Calculated properties

crystal & symmetry & theory & result \\
\hline
Sc6PSe5 & C2/m & r²SCAN & (ρλ)_max (worst transport axis) 37.7 ×10⁻¹⁶ Ω m² \\
Ti2RuRh9 & P4/mmm & r²SCAN & (ρλ)_max (worst transport axis) 16.4 ×10⁻¹⁶ Ω m² \\
Mo$_2$C & P$\bar{3}$m1 & r²SCAN & (ρλ)_max (worst transport axis) 8.90 ×10⁻¹⁶ Ω m² \\
Zn$_2$Ga$_5$Al$_2$ & P$\bar{1}$ & r²SCAN & (ρλ)_max (worst transport axis) 9.99 ×10⁻¹⁶ Ω m² \\
Hf$_7$As$_2$P$_2$ & Imm2 & r²SCAN & (ρλ)_max (worst transport axis) 34.9 ×10⁻¹⁶ Ω m² \\
La$_{12}$ZnSn$_3$ & P4/mmm & r²SCAN & (ρλ)_max (worst transport axis) 19.8 ×10⁻¹⁶ Ω m²; current spin polarisation P -1 % \\
La$_2$Cu$_4$ZnSi$_3$ & P$\bar{4}$m2 & r²SCAN & (ρλ)_max (worst transport axis) 21.9 ×10⁻¹⁶ Ω m² \\
SrIn2NpCl8 & P2/m & r2SCAN+rVV10 & (ρλ)_max (worst transport axis) 153 ×10⁻¹⁶ Ω m²; current spin polarisation P 81 % \\
NbRhSi & Pnma & r²SCAN & (ρλ)_max (worst transport axis) 57.8 ×10⁻¹⁶ Ω m² \\
NiCo$_2$MnTe$_6$ & R3 & r²SCAN & (ρλ)_max (worst transport axis) 31.6 ×10⁻¹⁶ Ω m²; current spin polarisation P 72 % \\
BaPa$_4$O$_{10}$ & I4/mmm & r²SCAN & (ρλ)_max (worst transport axis) 609 ×10⁻¹⁶ Ω m²; current spin polarisation P 57 % \\
Ti$_2$Co$_3$Ni & R$\bar{3}$m & r²SCAN & (ρλ)_max (worst transport axis) 11.8 ×10⁻¹⁶ Ω m²; current spin polarisation P 28 % \\